SG4 run on Mg3In2Ga3 (Immm) finished: volume = 20.2 Å³ per atom
SCAN+rVV10 run on Ti4MoCu3 (P4/mmm) (remark: doubtful: it includes the strain energy of another functional's geometry) finished: energy of formation = -0.16 eV per atom
optB86b-vdW run on MnW5 (Cmmm), without spin polarization (remark: doubtful: it includes the strain energy of another functional's geometry) finished: energy relative to the ferromagnetic start = 28.18 meV per Mn atom
PBEsol run on FeCoPtAu5 (Pmm2) finished: net moment = 0.64 μB per atom